Computed values

Calculations on an O atom (bonded to 4 In; 3.05 Å from the defect) at an O vacancy holding one H (charge +1; as H on metal; the missing O was bonded to 3 In; nearest metals In at 2.0 Å, In at 2.1 Å, In at 2.2 Å, In at 3.2 Å and Ga at 3.6 Å) in amorphous In-Ga-Zn oxide (In:Ga:Zn = 3:1:1) with HSE06 on r²SCAN geometries (remark: such values missed their lab check; a learned potential made the glass) yield a ¹⁷O quadrupole coupling constant (C_Q) of 1.60 MHz.

With HSE06 on r²SCAN geometries, we obtain for an O atom (bonded to 2 In and 1 Ga; 2.50 Å from the defect) at interstitial H (charge +1; as a hydroxyl; nearest metals Zn at 2.5 Å, In at 2.6 Å, Ga at 2.6 Å, In at 3.3 Å and Ga at 3.4 Å) in amorphous phase of In-Ga-Zn-O with 4:2:3 cation stoichiometry (remark: such values missed their lab check; a learned potential made the glass; includes a lasting rearrangement of the glass) a ¹⁷O quadrupole coupling constant (C_Q) of 5.06 MHz.

Calculations on an O atom (bonded to 2 In, 1 Ga and 1 Zn; 3.78 Å from the defect) at an O vacancy holding two H (charge +2; as one H on metal and a hydroxyl; the missing O was bonded to 1 In, 1 Ga and 2 Zn; nearest metals Zn at 1.8 Å, Zn at 2.0 Å, Ga at 2.2 Å, In at 2.9 Å and Zn at 3.3 Å) in amorphous phase of In-Ga-Zn-O with 2:1:2 cation stoichiometry with r2SCAN meta-GGA (remark: such values missed their lab check; a learned potential made the glass; the sign means little, as η is near 1) yield a ¹⁷O quadrupole coupling constant (C_Q) of -3.20 MHz and an electric field gradient asymmetry parameter of 0.94.

Calculations on an O atom (bonded to 3 In at 2.03 to 2.14 Å) in amorphous phase of In-Ga-Zn-O with 3:1:2 cation stoichiometry (quenched sample no. 6, free of defects) with r2SCAN meta-GGA (remark: such values missed their lab check; a learned potential made the glass) yield a ¹⁷O quadrupole coupling constant (C_Q) of 5.07 MHz and an electric field gradient asymmetry parameter of 0.36.

Calculations on an O atom (bonded to 2 Ga and 1 Zn; 2.69 Å from the defect) at interstitial H (charge -1; as a hydroxyl; nearest metals Ga at 2.5 Å, Ga at 2.6 Å, Ga at 2.6 Å, Ga at 2.7 Å and Ga at 2.8 Å) in amorphous Ga-Zn oxide (Ga:Zn = 5:1) with HSE06 on r²SCAN geometries (remark: such values missed their lab check; a learned potential made the glass; metals trap two of the electrons, and in HSE06 such forms are almost never as stable as charge +1; the sign means little, as η is near 1) yield a ¹⁷O quadrupole coupling constant (C_Q) of 4.15 MHz.

With LAK on r²SCAN geometries, we obtain for an O atom (bonded to 1 In, 1 Ga and 2 Zn; 3.93 Å from the defect) at interstitial H (charge -1; as H on metal; nearest metals Zn at 1.6 Å, In at 2.3 Å, In at 2.6 Å, Ga at 3.4 Å and In at 3.6 Å) in amorphous phase of In-Ga-Zn-O with 2:2:1 cation stoichiometry (remark: such values missed their lab check; a learned potential made the glass; usually not the lowest form at this charge) a ¹⁷O quadrupole coupling constant (C_Q) of -3.49 MHz.

Calculations on an O atom (bonded to 1 In, 1 Ga and 1 Zn; 2.95 Å from the defect) at an O vacancy (charge +2; the missing O was bonded to 2 Ga and 2 Zn; nearest metals Zn at 1.8 Å, Zn at 2.5 Å, Ga at 2.5 Å, Ga at 2.6 Å and Zn at 3.5 Å) in low-density non-crystalline InGaZnO₄ (mass density 5.24 g/cm³) with r2SCAN meta-GGA (remark: such values missed their lab check; a learned potential made the glass; includes a lasting rearrangement of the glass) yield a ¹⁷O quadrupole coupling constant (C_Q) of 4.60 MHz and an electric field gradient asymmetry parameter of 0.57.

With HSE06 on r²SCAN geometries, we obtain for an O atom (bonded to 1 In and 3 Ga; 2.55 Å from the defect) at interstitial H (charge -1; as a hydroxyl; nearest metals Ga at 2.3 Å, Ga at 2.4 Å, In at 2.6 Å, Ga at 2.8 Å and Ga at 3.0 Å) in amorphous In-Ga oxide (In:Ga = 1:5) (remark: such values missed their lab check; a learned potential made the glass; metals trap two of the electrons, and in HSE06 such forms are almost never as stable as charge +1) a ¹⁷O quadrupole coupling constant (C_Q) of -2.63 MHz.